Calculated properties

CuGeNO (010) surface in No. 26, 20.2 Å thick layer by r²SCAN -> surface formation energy 1.51 J/m2
Cu2MoTi5 (100) surface in No. 139, 4.4 Å thick layer by GGA-PBEsol -> surface formation energy 2.04 J/m2